Calculated properties

With r2SCAN+rVV10, we obtain for the band of the Si-O stretch of OH bonded to Si (mixed with the bend of OH bonded to Si; motion of the slab's own bonds; the higher in wavenumber of 2 such; 5 modes per cell) at the reacting site after the step O-MoOCl3* + H → O-MoOCl2* + HCl (earlier: MoOCl4 binds at O-H and loses Cl as HCl) on α-cristobalite SiO2(101) with 4.9 single silanols per nm² (1.6 nm² cell) (remark: not checked against measurements; the product may have lower forms) an out-of-plane IR intensity per cell of 17 km/mol.
With rev-vdW-DF2, we obtain for the band of the Si-H stretch of SiH bonded to three Si (one mode per cell) at the reacting site after the step BH3(g) → BH2* + H* (at neighbouring atoms of two dimers in one row (bare Si and bare Si)) on Si(001)-(2×1) surface terminated with hydrogen except at the reaction site (2.4 nm² cell) (remark: not checked against measurements; the product may have lower forms) an out-of-plane IR intensity per cell of 10 km/mol.
With r2SCAN+rVV10, we obtain for the band of the rock of CH3 bonded to C (the 2nd highest in wavenumber of 4 such; 4 modes per cell) at the reacting site after the step N-H* + Mo(NtBu)2(NMe2)2 → N-Mo(NtBu)2(NMe2)* + HNMe2 on β-Si3N4(0001) with 6.0 NH2 and 6.0 NH per nm² (1.5 nm² cell) (remark: not checked against measurements; the product may have lower forms) an out-of-plane IR intensity per cell of 0.8 km/mol.
Calculations on the band of the In-O stretch of OH bonded to Ga and In (mixed with the skeletal bend at OH bonded to Ga and In; skeletal bend at Mo bonded to Cl and four O; one mode per cell) at the reacting site before the step O-H* + O-MoO2Cl* → (O)2MoO2* + HCl (earlier: MoO2Cl2 binds at O-H and loses Cl as HCl) on amorphous InGaZnO4 with 6.9 OH per nm² (1.2 nm² cell) with r2SCAN+rVV10 (remark: not checked against measurements; one small patch, and a learned potential made the glass; less sure, as it couples to atoms that were held) yield an out-of-plane IR intensity per cell of 2.8 km/mol.